DFT results

compound & symmetry & case & functional & calculated E_gap [eV] \\
\hline
C5H5NO3S & P21/c & P = 1.5 GPa & HSE03 & 4.0 \\
Hf2NbSb & Ama2 & - & HSE06 & 0.0 \\